FeCo2Pt [Pmm2], +2.4% uniaxial strain along [010]; DFT-PBEsol; total magnetic moment per atom: 1.57 μB per atom
NiWO4 [P2/c]; mBJ; total magnetic moment per atom: 0.33 μB per atom
ZrMn9O15 [Cm]; PBE+U; total magnetic moment per atom: 1.48 μB per atom
HgCoF5 [P2_1/c]; DFT-r2SCAN; total magnetic moment per atom: 0.00 μB per atom
Cs2FeP2O7 [Cc]; PBE+U; total magnetic moment per atom: 0.00 μB per atom
La2FeAlO6 [P4/mmm], at 10 GPa; DFT-PBEsol (remark: doubtful); total magnetic moment per atom: 0.23 μB per atom
EuGeP2 [P3m1]; DFT-PBEsol; total magnetic moment per atom: 1.70 μB per atom
YAgMnO4 [Pbcm]; PBE+U; total magnetic moment per atom: 0.43 μB per atom